Calculated properties

Crystal, Symmetry, System, Functional, Remark, Result
beta-Ga2O3, C2/m, "K on Ga's site, octahedral Ga site, charge -2", r2SCAN meta-GGA, -, nearest-neighbor K–O distance 2.29 angstrom; bond-stretching force constant k between K and its nearest O neighbor 6.6 eV/Å²; potassium–oxygen separation for the 2nd to 3rd closest neighbouring oxygen atoms 2.38 angstrom; k_stretch(K–O) for the 2nd–3rd closest O atoms to K 5.0 eV/Å²; 4th shortest K–O interatomic distance 2.43 angstrom; spring constant along the line from potassium to the 4th closest oxygen atom 3.8 eV/Å²
gas-phase conversion of AlCl₂F to AlCl₃ via protonolysis by HCl with release of HF, -, -, ωB97X-D3(BJ), -, "reacting Al-F bond length in reactant 1 1.64 angstrom; Mayer bond order of the first reactant's reacting aluminum–fluorine bond 1.15; Al Hirshfeld charge (first reactant) 0.64 e; bond distance d(H–Cl) (reactant 2, reacting bond) 1.28 angstrom; Mayer bond order (MBO) of the reactive H–Cl bond in the second reactant 0.99"
surface step CHCHCC(O)CH₂CH₂CC* + O* → CCHCC(O)CH₂CH₂CC* + OH* on the (100) face of iridium, -, -, harmonic transition-state theory on RPBE//rev-vdW-DF2, -, "log₁₀(k1/s⁻¹), forward step, per site with θ = 1 for each adsorbed reactant, T = 200 °C 4.1; log₁₀(k1/s⁻¹), forward step, per site with θ = 1 for each adsorbed reactant, T = 300 °C 5.6; log₁₀(k1/s⁻¹), forward step, per site with θ = 1 for each adsorbed reactant, T = 400 °C 6.7; log10 of the reverse rate coefficient in s⁻¹ per surface site at 300 °C, for unit coverages of the reacting species 7.1"
β-Si₃N₄(0001) surface with 6.0 NH₂ groups and 6.0 NH groups per nm², -, "etch step (*N)2(*NH)SiF + HF(g) → (*N)2SiF2···*NH2 (HF adding across the Si-N back bond (to *NH); biaxially strained by +2%), periodic slab with a lateral area of 1.56 nm²", r2SCAN+rVV10, this method missed its lab check on barriers; a higher saddle may lie on the way, barrier height ΔE‡ above the adsorbed pre-reaction complex 1.30 eV
polar orthorhombic (Pca21) HfO2 with S on 6.25% of the anion sites, -, "stress-free, Hf32O60S4 cell, single domain, axis 1 the long one and 3 along the polarization as counted from fluorite", HSE06 hybrid DFT, not checked against measurements, C11 357 GPa; C22 358 GPa; C33 350 GPa; C23 126 GPa; C13 101 GPa; C12 157 GPa
CuI, "F-43m, no. 216", "sheared along [11-2] on (111), cell otherwise free to relax", r2SCAN meta-GGA, -, true shear stress at a shear strain of 21% 1.68 GPa; true shear stress at a shear strain of 24.5% 1.83 GPa; true shear stress at a shear strain of 28% 1.95 GPa; true shear stress at a shear strain of 31.5% 2.04 GPa; true shear stress at a shear strain of 35% 2.13 GPa; true shear stress at a shear strain of 38.5% 2.20 GPa
C, Fd-3m, "Li on C's site, net spin 2 μB at charge -1 and 1 μB at charge -2", DD-r2SCAN, such values missed their lab check, "lattice relaxation energy in charge state -1, starting from the relaxed structure of charge state -2 0.17 eV; mean number of phonons emitted (Huang–Rhys factor) on relaxing in charge state -1 from the charge -2 geometry 2.2; effective vibrational energy ħΩ of the charge -1 state along the -1/-2 configuration coordinate 78 meV; lattice relaxation energy in charge state -2, starting from the relaxed structure of charge state -1 0.18 eV; mean number of phonons emitted (Huang–Rhys factor) on relaxing in charge state -2 from the charge -1 geometry 2.2; effective vibrational energy ħΩ of the charge -2 state along the -1/-2 configuration coordinate 82 meV"
Ge(100)-2×1 with both atoms of every dimer capped by a single H, -, "reaction Ge-H* + ZnEt2 → Ge-Et* + ZnHEt (ligand's swap with surface hydrogen), 1.28 nm² slab cell", HSE06-D3(BJ)//r2SCAN+rVV10, not checked against measurements, "ΔE‡ (from the adsorbed state) 1.48 eV; ΔE‡ measured from the infinitely separated reactants 0.79 eV; barrier for the back reaction of the adsorbed products 1.62 eV; overall activation energy, largest rise from any state to a later one, with desorption included 1.48 eV"
hexagonal BN, -, "(C_N + C_B) complex, at the measured lattice, charge -1, spin 1/2, about C2v symmetry, nucleus: C with 1 C at 1.40 Å and 2 N at 1.41 to 1.42 Å, part of the defect and with the most spin", r2SCAN on HSE06 geometries, -, Voronoi atomic spin population ρ 0.427 electrons
"aqueous conversion of [ReO3(C6H5O2)(H2O)] (octahedral, singlet, ligand bound by 1 phenolic O and 1 phenolic OH, protonated at coordinated phenolic O) to [ReO3(C6H5O2)] (trigonal bipyramidal, singlet, ligand bound by 1 phenolic O and 1 phenolic OH, protonated at coordinated phenolic O)", -, "balanced by liquid water; ligand, in any protonation state: catecholate", ωB97M-V/SMD//B3LYP-D4 with 12 explicit outer waters and a learned potential's vibrations, not checked against measurements; unsure by about 10 kJ/mol; a species often fell apart among outer waters, standard-state Gibbs free energy change (25 °C) 29.0 kJ/mol
bare Rh(111), -, "gain peak (mostly the C-H stretch of CH3 bonded to N; the higher in wavenumber of 2 such) in the infrared difference spectrum (after less before, reacting groups only, field normal to the surface, 20 cm-1 line width) of the step SiMe3(NMe2) → SiMe3* + NMe2*, 1.0 nm² cell", r2SCAN+rVV10, not checked against measurements; the product may have lower forms, "increase in IIR per cell, reported as one line of the same peak amplitude 33 km/mol"
"hydroxylated α-Al₂O₃(0001), with 15.3 bridging OH per nm²", -, "reaction O-H* + Al(acac)3 → O-Al(acac)2* + Hacac (first ligand exchange), periodic cell with a 1.37 nm² cross section", r2SCAN+rVV10, a bond of the adsorbed molecule has already changed; includes a rearrangement of the surface, zero-point correction to the adsorption energy of the unreacted molecule -0.02 eV
HfSiO4, I41/amd, "interstitial Zr, in the lowest form on its migration path", r2SCAN meta-GGA, a rival form or path lies close; not checked against measurements, "charge-state +4 relaxation volume, Fermi level pinned to the valence band edge 18.4 Å^3; relaxation volume at charge +4, Fermi level at the bottom of the conduction band 34.3 Å^3"
Hf(NH₃)Cl₃(ads) → Hf(NH₃)Cl₂(ads) + Cl(ads) on HfN(100) with mixed Hf/N termination, -, -, rev-vdW-DF2, -, length of the breaking Hf-Cl bond in the transition state 3.40 angstrom; modulus of the imaginary harmonic frequency of the transition structure on a rigid slab 53 cm⁻¹; net Bader charge of the adsorbate at the transition state -0.86 e; ZPE(TS) − ZPE(reactant state) 0.01 eV
gas-phase dissociation Sc(NMe2)2(OH) → Sc(NMe2)2 + OH, -, -, PBE0-D3(BJ)//ωB97X-D3(BJ), not checked against measurements, dissociation energy at 0 K 5.36 eV
perovskite-type BaTiO₃/CaTiO₃ superlattice with (111) interfaces, -, "1 and 1 cation planes in turn, stress-free, space group R3", r2SCAN+rVV10, not checked against measurements, average bond length at the Ba sites 2.770 angstrom; shortest Ba–X bond (X = any bonded atom) 2.666 angstrom; Ba effective coordination number 11.6; maximum displacement of barium atoms from their ideal sites 0.12 angstrom; average bond length at the Ca sites 2.563 angstrom; shortest Ca–X bond (X = any bonded atom) 2.499 angstrom
zinc blende GaAs, "F-43m, no. 216", "(V_Ga + Te_As) complex, charge 0, spin 1, about C3v symmetry, nucleus: As with 4 Ga at 2.45 to 2.47 Å, 4.11 Å from the atom with the most spin, mean of 3 alike", PBEsol on HSE06 geometries, the ground state is unsure; probably depends on the cell's size; the isotropic part lacks core polarization; in a test radical the isotropic part was over 25% off the all-electron value, ⁷⁵As isotropic hyperfine coupling constant a_iso 4.24 MHz; ⁷⁵As anisotropic HFCC (A∥ − A_iso)/2 5.70 MHz
substitutional Cl on the O site in amorphous In-Zn-O (In:Zn = 1:3), -, "O site originally coordinated by Zn (2.02 Å) and three In (2.11, 2.11 and 2.45 Å)", DD-PBE0, a learned potential made the glass; not checked against measurements; one site in one model, "ΔE for filling V_O with ½Cl₂ (q = +2 → +1, EF = E_CBM, negative if favorable) -1.02 eV"
"Eu-doped, O-deficient tetragonal Hf₀.₅Zr₀.₅O₂ (P42/nmc) with Eu on 12.5% of cation sites and compensating vacancies on 3.12% of O sites", -, "zero external stress, random alloy modelled by one Hf₁₄Zr₁₄Eu₄O₆₂ SQS", r2SCAN+rVV10, "not checked against measurements; the tetragonal cell is distorted, and is tetragonal only on average; nearer to cubic than to tetragonal", shortest pseudocubic lattice parameter 5.128 angstrom; bpc (apc ≤ bpc ≤ cpc) 5.142 angstrom; longest pseudocubic lattice parameter 5.144 angstrom
(101) surface of α-cristobalite SiO₂ with 4.9 Q³ silanols/nm², -, "band of the torsion of OH bonded to Hf (one mode per cell) at the reacting site before the step O-Hf(C5H5)(NMe2)(OH)* + H2O → O-Hf(C5H5)(OH)2* + HNMe2 (earlier: HfCp(NMe2)3 binds at O-H and loses NMe2 as HNMe2, then H2O replaces the grafted group's NMe2 with OH, releasing HNMe2), lateral cell size 1.6 nm²", r2SCAN+rVV10, "such values missed their lab check in r2SCAN+rVV10; less sure, as it couples to atoms that were held", harmonic frequency 558 cm⁻¹; harmonic frequency of the deuterated isotopologue (D replacing H) 414 cm⁻¹
AlP (F-43m) with S on 3.12% of the P sites (7.6×10²⁰ cm⁻³), -, "periodic array of neutral dopants, at the undoped r2SCAN lattice, no spin-orbit coupling", TASK on r2SCAN geometries, not checked against measurements, Ω_cell × rms electron–dopant matrix element Mkk′ for k and k′ 1.15 Å⁻¹ apart at 0.00 eV from the band edge 54 eV Å³
amorphous oxide with a metal composition of In:Ga:Zn = 2:1:2, -, "Ga atom (neighbours O at 1.84, 1.97, 1.99 and 2.19 Å; H at 1.56 Å; nearest metal Ga at 3.07 Å; 1.56 Å from the defect) at an O vacancy with one H 2.9 Å away (charge -1; as H on metal; the missing O was bonded to 2 Ga and 1 Zn; the metals nearest to the vacant site are In at 2.1 Å, In at 2.1 Å, Zn at 2.2 Å, Zn at 3.3 Å and Ga at 3.4 Å)", r2SCAN ΔSCF, "not checked against measurements; a learned potential made the glass; it may ionize in a larger cell; metals trap two of the electrons, and in HSE06 such forms are almost never as stable as charge +1; includes a lasting rearrangement of the glass; without the cell's charged background, about 0.2 eV higher per unit of positive charge", Ga 2p XPS binding energy shift vs. the mean over Ga atoms in the defect-free film 0.02 eV
yttrium solute at the Σ9 (114)[1-10] coincidence-site-lattice symmetric tilt boundary in bcc molybdenum, -, "one solute per 0.84 nm² of GB, occupying the most loosely packed Mo site", r2SCAN meta-GGA, this method missed its lab check, E_seg vs. substitutional solute in bulk Mo (E_seg < 0: segregation favored) -2.62 eV
polar orthorhombic (Pca21) ZrO2 with Sc on 12.5% of the cation sites and compensating vacancies on 3.12% of the O sites, -, "(001) film at +2% biaxial strain, one quasi-random Zr28Sc4O62 cell, single domain, axis 1 the long one and 3 along the polarization as counted from fluorite", GGA-PBEsol, not checked against measurements, stress-form piezoelectric constant (e33) -1.54 C/m2; stress-form piezoelectric constant (e31) -1.78 C/m2; stress-form piezoelectric constant (e32) -1.66 C/m2; stress-form piezoelectric constant (e15) -0.31 C/m2; stress-form piezoelectric constant (e24) 0.52 C/m2
wurtzite GaN, -, "(Fe_Ga + As_N) complex, charge -1, spin 2, about C1 symmetry, nucleus: Fe with 3 N at 1.98 to 2.08 Å and 1 As at 2.31 Å, part of the defect and with the most spin", HSE06 hybrid DFT, "transition-metal guests' couplings missed their lab check; the orbital term is left out, and may be large", isotropic hyperfine constant a of iron-57 -11.6 MHz; ⁵⁷Fe dipolar hyperfine parameter A_dip (A∥ = A_iso + 2A_dip) 5.58 MHz
bare bixbyite In2O3(111), -, "surface O atom (bonded to 2 In, and to Si of the adsorbate; 0.2 Å above the adsorbate-free surface's top heavy atom) beside reacted SiCl4 (split into Cl3Si (on O) and Cl (on In)), coverage 0.56 per nm²", r2SCAN on r2SCAN+rVV10 geometries, other products may be lower, ground-state partial charge on O from Bader analysis -1.50 e; atoms-in-molecules (AIM) charge on O with the core vacancy present and its charge counted -0.90 e
amorphous TeO2, -, "reaction Te-O + H2O → Te-OH + H-O of one molecule with one Te-O bond, at one 2.11 Å bond picked for a low transition state, with the attacked Te bonded to 4 O, and the leaving O to 2 Te at an angle of 125° to the bond", transition-state theory on r2SCAN+rVV10, not checked against measurements; a learned potential made the glass; other bonds change too; may be several orders of magnitude too high; no tunnelling or back reaction, "log10(k/s⁻¹) at 25 °C, with the molecule already next to the bond 4.6; log10 of the number of reactions per bond per second at 25 °C when equilibrated with the gas at 1 bar 4.0"
amorphous LaAlO3, -, one H2O molecule, rev-vdW-DF2 on r2SCAN+rVV10 geometries, "not checked against measurements; a learned potential made the glass; for the intact gas, which may also react with the glass; in some cells a lower site may be missing, or a structure isn't fully relaxed", "incorporation energy at the lowest-energy site (relative to the isolated gas species, negative if bound, median of 5 supercells) -0.88 eV"
reaction Cu(P(CH3)3)(Cp)* + H* → Cu(P(CH3)3)* + CpH* on Al-terminated θ-CuAl2(001) precovered with 16.4 H per nm², -, simulation cell of 1.83 nm² in the surface plane, r2SCAN+rVV10//rev-vdW-DF2, "the same calculation in rev-vdW-DF2 missed its lab check on clean surfaces' barriers; the barrier may be too high, as the path starts above the reactants' lowest state; the surface itself rearranges; the layer rearranges into a higher form than its reference, and a lower one may exist; may include a further rebuilding of the surface; DFT didn't follow the whole path; the clean surface's cell may differ in width; the clean surface's value is doubtful; it binds differently on the clean surface", difference in gas-referenced transition-state energy between the covered and clean surfaces (covered − clean) 1.37 eV
amorphous ternary oxide containing indium and zinc in a mole ratio of 1 to 2, -, "Zn atom (neighbours O at 1.95, 1.96, 1.99 and 1.99 Å; nearest metal Zn at 2.91 Å), defect-free, melt-quenched sample 7", r2SCAN ΔSCF, not checked against measurements; a learned potential made the glass, Zn 2p XPS binding energy shift vs. the mean over Zn atoms in the defect-free film -0.16 eV
(CH₃)₂NNH₂* to N(CH₃)₂* + NH₂* conversion on an acac-precovered Ru(0001) surface (2.5 acac per nm²), -, "1.59 nm² cell, acac: acetylacetonate", harmonic transition-state theory on RPBE//rev-vdW-DF2, "may be too fast, as any rise to the separated fragments isn't counted", log10 of the forward rate constant in s⁻¹ at 200 °C 9.3; log10 of the forward rate constant in s⁻¹ at 300 °C 10.0; log10 of the forward rate constant in s⁻¹ at 400 °C 10.5
F-exchanged hydroxylated monoclinic HfO₂(-111) slab with 2.3 terminal and 2.3 bridging OH nm⁻² and 3.1 F nm⁻² in place of OH, -, "recoil ejection of F from the surface, 7.957 eV F recoil perpendicular to and away from the surface, site 0.81 Å below the outermost atom, 2 F–Hf surface bonds, cell area 1.31 nm², 0 K, one run", r2SCAN molecular dynamics, -, upward displacement of the F atom at 6.11 fs 0.54 angstrom; upward displacement of the F atom at 12.77 fs 1.07 angstrom; upward displacement of the F atom at 18.91 fs 1.52 angstrom; upward displacement of the F atom at 27.07 fs 2.05 angstrom; upward displacement of the F atom at 35.97 fs 2.58 angstrom; upward displacement of the F atom at 44.97 fs 3.08 angstrom